[r2SCAN+rVV10 with HSE06 band edges] Fm-3m Na2O(111) on Fd-3m Si(111): valence band lineup (Na2O measured from Si) = -0.497 eV, conduction band lineup (Na2O measured from Si) = 1.98 eV
[r2SCAN+rVV10 with HSE06 band edges] P-3m1 ZrSe2(0001) on I-42d CuInS2(101): valence band lineup (ZrSe2 measured from CuInS2) = -0.0812 eV, conduction band lineup (ZrSe2 measured from CuInS2) = -0.424 eV
[r2SCAN+rVV10 with HSE06 band edges] CaSe(100) [Fm-3m] on top of HfO2(111) [Fm-3m]: valence band lineup (CaSe measured from HfO2) = 2.34 eV, conduction band lineup (CaSe measured from HfO2) = -0.243 eV
[r2SCAN+rVV10 with HSE06 band edges] La2Si2O7(001) [P2_1/c] on top of MnPS3(001) [C2/m]: valence band lineup (La2Si2O7 measured from MnPS3) = -1.50 eV, conduction band lineup (La2Si2O7 measured from MnPS3) = 2.46 eV
[r2SCAN+rVV10 with HSE06 band edges] Gd2O3(110) [Ia-3] on top of ZnS(110) [F-43m] (remark: 4f levels left out): valence band lineup (Gd2O3 measured from ZnS) = -1.56 eV, conduction band lineup (Gd2O3 measured from ZnS) = 0.429 eV
[r2SCAN+rVV10 with HSE06 band edges] NaTlO2(10-14) [R-3m] on top of RuSb2(101) [Pnnm]: valence band lineup (NaTlO2 measured from RuSb2) = -2.03 eV, conduction band lineup (NaTlO2 measured from RuSb2) = -0.726 eV
[r2SCAN+rVV10 with HSE06 band edges] P42/nmc HfO2(001) on P63mc AlN(10-10), fit 4: valence band lineup (HfO2 measured from AlN) = -1.90 eV, conduction band lineup (HfO2 measured from AlN) = -1.24 eV
[r2SCAN+rVV10 with HSE06 band edges] F-43m GaAs(100) on I4/mmm Ba2HfS4(001): valence band lineup (GaAs measured from Ba2HfS4) = 2.06 eV, conduction band lineup (GaAs measured from Ba2HfS4) = 1.74 eV
[r2SCAN+rVV10 with HSE06 band edges] NaO(10-10) [P-62m] on top of CaCN2(01-12) [R-3m]: valence band lineup (NaO measured from CaCN2) = -0.122 eV, conduction band lineup (NaO measured from CaCN2) = -0.999 eV
[r2SCAN+rVV10 with HSE06 band edges] ZnS(110) [F-43m] on top of LaAlO3(11-20) [R-3c], lattice match 2: valence band lineup (ZnS measured from LaAlO3) = 1.94 eV, conduction band lineup (ZnS measured from LaAlO3) = 0.100 eV
[r2SCAN+rVV10 with HSE06 band edges] Y2SiO5(20-1) [C2/c] on top of Ag2SiO3(011) [P2_12_12_1]: valence band lineup (Y2SiO5 measured from Ag2SiO3) = -1.19 eV, conduction band lineup (Y2SiO5 measured from Ag2SiO3) = 3.35 eV
[r2SCAN+rVV10 with HSE06 band edges] R3m RbIO3(11-20) on F-43m ZnSe(110): valence band lineup (RbIO3 measured from ZnSe) = -1.20 eV, conduction band lineup (RbIO3 measured from ZnSe) = 0.0491 eV
[r2SCAN+rVV10 with HSE06 band edges] HgF2(100) [Fm-3m] on top of AlSb(100) [F-43m]: valence band lineup (HgF2 measured from AlSb) = -2.43 eV, conduction band lineup (HgF2 measured from AlSb) = -1.50 eV
[r2SCAN+rVV10 with HSE06 band edges] F-43m BeS(110) on Pn-3m Cu2O(110): valence band lineup (BeS measured from Cu2O) = -1.68 eV, conduction band lineup (BeS measured from Cu2O) = 0.443 eV
[r2SCAN+rVV10 with HSE06 band edges] SrMoO4(001) [I4_1/a] on top of Rb2PtC2(10-10) [P-3m1]: valence band lineup (SrMoO4 measured from Rb2PtC2) = -5.04 eV, conduction band lineup (SrMoO4 measured from Rb2PtC2) = -1.35 eV
[r2SCAN+rVV10 with HSE06 band edges] Ta2O5(100) [C2/c] on top of ScAl3N4(010) [Cm] [wurtzite (11-20)]: valence band lineup (Ta2O5 measured from ScAl3N4) = -0.657 eV, conduction band lineup (Ta2O5 measured from ScAl3N4) = -1.01 eV